Calculated properties

Calculations on Sc substituting for Nb in ilmenite-type LiNbO3 (R-3) (1 in 8) with DFT-PBEsol yield a total spin moment m_s of the cell of 2 μ_B and a largest single-site spin moment (m_max) of 0.276 μ_B.
With r2SCAN+D4, we obtain for Ga_{Hg} in HgZn4S4Se (R3m, #160) (1 out of 4) (remark: doubtful: the moment doesn't fit the electron count, so bands are partly filled on this k-mesh) a total spin moment m_s of the cell of 0.778 μ_B and a largest single-site spin moment (m_max) of 0.160 μ_B.
Calculations on Ge substituting for S in 1T-HfS2 (P-3m1) (5.56% Ge) with DFT (LDA) (remark: doubtful) yield a total spin moment m_s of the cell of 0.133 μ_B and a largest single-site spin moment (m_max) of 0.032 μ_B.
Calculations on Rb_{Sr} (12-fold site) in Ruddlesden–Popper Sr3Ti2O7 (I4/mmm, #139) (1 out of 6) with DFT-PBEsol yield a total spin moment m_s of the cell of 0.988 μ_B and a largest single-site spin moment (m_max) of 0.159 μ_B.
With r2SCAN+D3(BJ)-ATM, we obtain for V_{La}^{0} (site 2 of 4) in H-type lanthanum disilicate (P-1, #2) (supercell of 44 atoms) a total spin moment m_s of the cell of 3 μ_B and a largest single-site spin moment (m_max) of 0.561 μ_B.
Calculations on Cu_{i}^{0} in CdZn5SeTe5 (P3m1, #156) (supercell of 36 atoms) with SCAN+rVV10 (remark: doubtful: the moment doesn't fit the electron count, so bands are partly filled on this k-mesh) yield a total spin moment m_s of the cell of 0.750 μ_B and a largest single-site spin moment (m_max) of 0.080 μ_B.
With DFT (LDA), we obtain for V_{As}^{0} (next to 1 Ga and 3 In) in In6GaP4As3 (Cm, #8) (supercell of 42 atoms) (remark: doubtful: the moment doesn't fit the electron count, so bands are partly filled on this k-mesh) a total spin moment m_s of the cell of 0.648 μ_B and a largest single-site spin moment (m_max) of 0.132 μ_B.
Calculations on Ca_{Cr} in Cu3Au-type CrPt3 (1 out of 8) with DFT-HSE06 (remark: doubtful) yield a total spin moment m_s of the cell of 22.92 μ_B.
With PBEsol+D3(BJ), we obtain for K_{i}^{0} in K2Na3AuO4 (C2/m, #12) (supercell of 30 atoms) a total spin moment m_s of the cell of 0.998 μ_B and a largest single-site spin moment (m_max) of 0.376 μ_B.
Calculations on Ta_{V} (site 1 of 2) in W2V2S7Se (P1, #1) (1 out of 4) with HISS yield a total spin moment m_s of the cell of 4.1 μ_B and a largest single-site spin moment (m_max) of 1.478 μ_B.
Calculations on Ta_{Ti} in TiCu2 (Fd-3m, #227) (1 out of 8) with DFT-r2SCAN (remark: doubtful) yield a total spin moment m_s of the cell of 14.97 μ_B.
With Hartree-Fock, we obtain for Cu_{Be} in Fr2BeSe2 (Ibam, #72) (1 out of 6) a total spin moment m_s of the cell of 1 μ_B and a largest single-site spin moment (m_max) of 0.959 μ_B.
Calculations on Ba_{Y} (site 1 of 2) in bixbyite yttrium oxide (1 out of 16) with DFT-r2SCAN yield a total spin moment m_s of the cell of 1 μ_B and a largest single-site spin moment (m_max) of 0.087 μ_B.
With PBEsol+D3, we obtain for N_{i}^{0} in SrMg2N2 (P4mm, #99) (supercell of 30 atoms) a total spin moment m_s of the cell of 1 μ_B and a largest single-site spin moment (m_max) of 0.395 μ_B.
Calculations on Ag_{Ca} in post-titanite CaGe2O5 (1 out of 4) with DFT-PBEsol yield a total spin moment m_s of the cell of 1 μ_B and a largest single-site spin moment (m_max) of 0.426 μ_B.
With MS2, we obtain for Bi_{Se} in BeZnSeTe (R3m, #160) (1 out of 7) a total spin moment m_s of the cell of 1 μ_B and a largest single-site spin moment (m_max) of 0.169 μ_B.
Calculations on a neutral H interstitial in Rb4MnBr6 (R-3c) (44-atom cell) with DFT-r2SCAN yield a total spin moment m_s of the cell of 19 μ_B and a largest single-site spin moment (m_max) of 4.637 μ_B.
With HISS, we obtain for Ir substituting for Cu in CuC2N3 (Cmcm) (25% Ir) (remark: doubtful) a total spin moment m_s of the cell of 2 μ_B and a largest single-site spin moment (m_max) of 1.010 μ_B.
With DFT-r2SCAN, we obtain for a neutral H interstitial in C (Fd-3m) (54-atom cell) a total spin moment m_s of the cell of 1 μ_B and a largest single-site spin moment (m_max) of 0.314 μ_B.
With DFT-PBEsol, we obtain for Fe substituting for Ru in NaSr3RuO6 (R-3c) (1 in 4) (remark: not the ground state) a total spin moment m_s of the cell of 12 μ_B and a largest single-site spin moment (m_max) of 2.307 μ_B.
Calculations on Sn_{Ga} in MgGaAlO4 (C2/m, #12) (1 out of 6) with DFT-r2SCAN (remark: doubtful: the moment doesn't fit the electron count, so bands are partly filled on this k-mesh) yield a total spin moment m_s of the cell of 0.778 μ_B and a largest single-site spin moment (m_max) of 0.155 μ_B.
Calculations on F_{O} (next to 2 Cr, 1 Sc and 1 Zn) in ScZnCrO4 (Imma, #74) (1 out of 16) with DFT (LDA) (remark: doubtful) yield a total spin moment m_s of the cell of 0.006 μ_B and a largest single-site spin moment (m_max) of 2.402 μ_B.
With DFT-r2SCAN, we obtain for Fe_{Ge} in stannite-type copper zinc germanium sulfide (1 out of 4) a total spin moment m_s of the cell of 4 μ_B and a largest single-site spin moment (m_max) of 3.546 μ_B.
Calculations on Hg substituting for Al in CaAlTaO5 (C2/c) (1 in 4) with SCAN+rVV10 yield a total spin moment m_s of the cell of 1 μ_B and a largest single-site spin moment (m_max) of 0.272 μ_B.